First-principles data

Task: estimate the optB88-vdW result for Al4PN3 (Cm, #8) (remark: without LO-TO splitting).
Answer: highest zone-center phonon 630 cm⁻¹